Calculated properties

At the PET-OMat-S+D3(BJ) (machine-learned potential) level, Hf4Se5S3 (space group Pm) shows a bulk modulus of 38 GPa.
At the PBEsol level, Fe4ScAs2 (space group P42/mnm) shows a bulk modulus of 172 GPa.
At the GFN1-xTB (tight binding) level, In5As4Sb (space group I-4) shows a bulk modulus of 49 GPa.
According to PBEsol, Au2NiMo (space group P4mm) has a bulk modulus of 210 GPa.
At the PET-OMAD-S (machine-learned potential) level, V3NbO10 (space group P1) shows a bulk modulus of 84 GPa.
At the MACE-MPA-0 (machine-learned potential) level, Ti2ScKO6 (space group C2/c) shows a bulk modulus of 59 GPa.
According to SevenNet-l3i5 (machine-learned potential), La6As3Bi2Sb (space group C2/m) has a bulk modulus of 54 GPa.
According to PBEsol, HgMgS2 (space group Cm) has a bulk modulus of 58 GPa.
At the PET-OMat-S (machine-learned potential) level, Pt4PdMn (space group C2/m) (remark: not the ground state) shows a bulk modulus of 146 GPa.
At the MACE-MPA-0 (machine-learned potential) level, In3PAs2 (space group P-3m1) shows a bulk modulus of 68 GPa.
At the PET-OMat-S (machine-learned potential) level, CrV3 (space group C2/m) shows a bulk modulus of 187 GPa.
According to PBEsol, IrV8 (space group I4/mmm) has a bulk modulus of 224 GPa.
According to PET-OMat-S+D3(BJ) (machine-learned potential), VTe2H (space group R3m) has a bulk modulus of 59 GPa.
At the PBEsol level, CoNiCu2 (space group P-6m2) shows a bulk modulus of 197 GPa.
According to PBEsol, Bi2Na5Cs (space group P3m1) has a bulk modulus of 13 GPa.
According to MACE-MPA-0 (machine-learned potential), NiCo3B4 (space group Cm) has a bulk modulus of 254 GPa.
At the r2SCAN level, AuIn2 (space group I4/mcm) shows a bulk modulus of 73 GPa.
According to PET-OMAD-S (machine-learned potential), BiZnBaSb (space group I4/mmm) has a bulk modulus of 35 GPa.
According to r2SCAN, Ru2Co4NiPtAl8 (space group I4/mmm) has a bulk modulus of 200 GPa.
According to PET-OMat-S+D3(BJ) (machine-learned potential), Al8PAs3Sb4 (space group R3m) has a bulk modulus of 63 GPa.
At the PET-OMAD-S (machine-learned potential) level, Al6As5N (space group P31m) shows a bulk modulus of 79 GPa.
According to rVV10, tellurium disulfide (space group C2) has a bulk modulus of 23 GPa.
According to PET-OMat-S (machine-learned potential), Zn4Sc3Si2 (space group P-62m) has a bulk modulus of 89 GPa.
At the PET-OMat-S (machine-learned potential) level, PdCu3Co12 (space group P-6m2) shows a bulk modulus of 174 GPa.
At the PET-OMat-S (machine-learned potential) level, Sn5V3Ge (space group C2) shows a bulk modulus of 91 GPa.
According to MACE-MPA-0 (machine-learned potential), CsCdTlCl6 (space group P312) has a bulk modulus of 8 GPa.
At the PBEsol level, VMnRuZn (space group F-43m) (remark: doubtful) shows a bulk modulus of 204 GPa.
At the r2SCAN+rVV10 level, SnB2O3F2 (space group P31m) shows a bulk modulus of 75 GPa.
At the MEAM (force field) level, MgCa4 (space group P-421c) shows a bulk modulus of 19 GPa.
According to PBEsol, RuTaSi (space group Pnma) has a bulk modulus of 260 GPa.
At the PBEsol level, AlPtRuTi (space group P4mm) shows a bulk modulus of 217 GPa.
At the PBEsol+D3 level, thallium gallium diselenide (space group I4/mcm) shows a bulk modulus of 38 GPa.